DFT results

We ran rev-vdW-DF2//r2SCAN+rVV10 on the reaction O-H* + SiMe2Cl2 → O-SiMe2Cl* + HCl (first ligand exchange) on α-cristobalite SiO2(101) with a single-silanol density of 4.9 nm⁻² (A_cell = 1.63 nm²) (remark: r2SCAN+rVV10 missed its lab check on barriers) and found that its reaction barrier with respect to the adsorbed initial state is 0.87 eV, its TS energy relative to isolated reactants is 0.38 eV, its Ea,rev (from adsorbed products) is 0.89 eV and its largest energy rise from any state to any later state along the reaction coordinate, including product desorption is 0.87 eV.